First-principles data

According to DFT (PBEsol), the (100) surface plane of LaAg2SnGe (I4mm) (4.4 Å film) has a DOS within ~0.2 eV of EF of 0.331 states/eV per atom.
According to HSE06 hybrid DFT, Au4Ag4GaSn (C2) has an average volume per atom of 18.0 A^3/atom.
At the rev-vdW-DF2 level, Zr4O4Te3S (I4mm) shows an electron effective mass of 1.12 m₀.
According to HSE06 hybrid DFT, the (010) surface plane of PdZn5 (Amm2) (7.0 Å film) has a DOS within ~0.2 eV of EF of 0.270 states/eV per atom.
According to BEEF-vdW, the (100) surface plane of Ti2Ag (I4/mmm) (5.8 Å film) has a DOS within ~0.2 eV of EF of 1.648 states/eV per atom.
According to HSE12, Sn incorporated on the Ge sublattice (Sn_Ge) in rhombohedral germanium(II) telluride (1 in 27) has a computed maximum gap around the Fermi energy of 0.965 eV and a computed gap between the highest occupied and lowest unoccupied levels of 0.965 eV. In experiments on undoped GeTe (R3m), the optical gap is 0.5 eV.
At the r2SCAN meta-GGA level, a (001) film of PtCu4 (about 7 Å thick, with Ag for the outermost Cu) shows a WF of 4.75 eV.
According to r2SCAN meta-GGA, the neutral H vacancy (V_H) in Sc2CrH6 (Fm-3m) (36-atom cell, from the pure elements) has an energy of formation of 1.54 eV.
According to r2SCAN meta-GGA, Cd incorporated on the Al sublattice (Cd_Al) in aluminum orthoniobate (AlNbO4) (I41md) (1 in 6) (remark: doubtful) has an energy of substitution of 7.16 eV.
According to optB86b-vdW, FePtNi (P4mm) has a DOS within ~0.4 eV of EF of 1.232 states/eV per atom, a near-EF spin polarization of -33.57 % and a largest on-site spin moment of 2.795 μ_B.
According to HSE06 hybrid DFT, Sb incorporated on the As sublattice (Sb_As) (site 2 of 6) in In7PAs6 (P1) (1 in 12) (remark: doubtful: it includes the strain energy of another functional's geometry) has an energy of substitution of 0.46 eV.
At the r2SCAN meta-GGA level, Ga incorporated on the Au sublattice (Ga_Au) in delta-AuSn (25% Ga) shows a DOS within ~0.4 eV of EF of 0.380 states/eV per atom.
According to MACE-MPA-0 (machine-learned potential), Ca2Ni4AlGa3 (C222) has an average volume per atom of 17.0 A^3/atom.
According to DFT (PBEsol), the (10-10) surface plane of ZrNi3Zn2 (P-3m1) (3.6 Å film) has a WF of 3.55 eV.
At the DFT-LDA level, a neutral Ga vacancy (site 3 of 4) in Ga4AlSb5 (Cm) (30-atom cell) shows a computed gap between the highest occupied and lowest unoccupied levels of 0.000 eV.
At the HISS level, As incorporated on the Bi sublattice (As_Bi) in Sr3Bi2Se6 (R-3m) (1 in 6) shows a computed maximum gap around the Fermi energy of 1.392 eV and a computed gap between the highest occupied and lowest unoccupied levels of 1.392 eV.
According to r2SCAN meta-GGA, a neutral Ga vacancy (site 2 of 5) in Ga5AlAs3Sb3 (Pm) (24-atom cell) has a computed gap between the highest occupied and lowest unoccupied levels of 0.000 eV.
At the r2SCAN+rVV10 level, a neutral F interstitial in MgTe (R-3m) (28-atom cell) (remark: doubtful: the moment doesn't fit the electron count, so bands are partly filled on this k-mesh) shows a net spin magnetization integrated over the cell of 0.750 μ_B and a largest on-site spin moment of 0.080 μ_B.
According to HSE06 hybrid DFT, PtAuAg2 (Pmm2) has a DOS within ~0.4 eV of EF of 0.264 states/eV per atom.
According to LDA+U, Mg incorporated on the Si sublattice (Mg_Si) in copper(II) metasilicate (CuSiO3) (Pmma) (12.5% Mg) (remark: not the ground state) has a net spin magnetization integrated over the cell of 6.015 μ_B and a largest on-site spin moment of 0.684 μ_B.
At the r2SCAN meta-GGA level, the neutral Ag self-interstitial (Ag_i) in Pd2AgSn (P4/mmm) (32-atom cell) (remark: doubtful: a label or description may not fit the structure that was computed) shows a DOS within ~0.4 eV of EF of 0.394 states/eV per atom.
At the r2SCAN meta-GGA level, the neutral Pd vacancy (V_Pd) (13-fold site) in Pd5Al2 (P-1) (28-atom cell, Al-rich) shows an energy of formation of 0.70 eV.
According to RS-DDH, Er incorporated on the Ca sublattice (Er_Ca) in calcium difluoride (CaF2) (Pnma) (1 in 8) (remark: doubtful) has a computed maximum gap around the Fermi energy of 4.388 eV. Measurements on undoped CaF2 (Fm-3m) find a band gap of 12.0 eV (298 K).
According to DFT-LDA, MgSn2Sb2 (Cmc21) (remark: doubtful) has a DOS within ~0.2 eV of EF of 0.196 states/eV per atom.